First-principles data

crystal	symmetry	functional	theoretical direct band gap [eV]
LiAlSnSe4	I-4	HSEsol	2.58